Crystal & Symmetry & System & Theory & Average volume per atom [Å³/atom] \\
\hline
ordered In$_{0.5}$Ga$_{0.5}$As$_{0.25}$P$_{0.5}$Sb$_{0.25}$ & P2, #3 & external pressure of 1.5 GPa & DFT-PBEsol & 24.8 \\